* NbWSe4 (space group P-3m1), -2.4% biaxial strain in the (0001) plane: optB88-vdW calculated band gap E_g 0.0 eV
* trigonal NiZnInSb (space group P3m1): PBE calculated band gap E_g 0.0 eV